Calculated properties

LaNi2Sn2 (P4/nmm) / r2SCAN / volumetric mass density: 8.07 g/cm^3 / energy relative to competing phases: -14 meV per atom / cohesive energy (E_coh): 4.53 eV atom⁻¹ / electronic density of states at the Fermi level N(E_F): 0.63 per eV per atom
6H-BaFeO3 (P63/mmc) / r2SCAN / volumetric mass density: 6.42 g/cm^3 / energy relative to competing phases: 23 meV per atom / cohesive energy (E_coh): 5.28 eV atom⁻¹ / electronic density of states at the Fermi level N(E_F): 0.22 per eV per atom [experiment: BaFeO3 (perovskite type): density 6.303 g/cm³ (X-ray cell volume)]
elpasolite F6InNaRb2 / r2SCAN / volumetric mass density: 4.33 g/cm^3 / energy relative to competing phases: -49 meV per atom / cohesive energy (E_coh): 4.04 eV atom⁻¹
V3AlC2 (P63/mmc) / r2SCAN / volumetric mass density: 5.19 g/cm^3 / energy relative to competing phases: 4 meV per atom / cohesive energy (E_coh): 6.08 eV atom⁻¹ / electronic density of states at the Fermi level N(E_F): 0.49 per eV per atom
Bi(SO4)F (C2/m) / r2SCAN / volumetric mass density: 5.24 g/cm^3 / energy relative to competing phases: 12 meV per atom / cohesive energy (E_coh): 4.17 eV atom⁻¹
Mn2Si (P63/mmc) / r2SCAN / volumetric mass density: 6.05 g/cm^3 / energy relative to competing phases: 90 meV per atom / cohesive energy (E_coh): 3.97 eV atom⁻¹ / electronic density of states at the Fermi level N(E_F): 0.34 per eV per atom [experiment: Mn2Si (phase not stated): density 6.2 g/cm³ (288 K)]
chalcopyrite AlLiTe2 / r²SCAN+rVV10 / volumetric mass density: 4.05 g/cm^3 / energy relative to competing phases: -56 meV per atom / cohesive energy (E_coh): 3.42 eV atom⁻¹
SnAs2S6 (R3) / r²SCAN+rVV10 / volumetric mass density: 3.52 g/cm^3 / energy relative to competing phases: 130 meV per atom / cohesive energy (E_coh): 3.26 eV atom⁻¹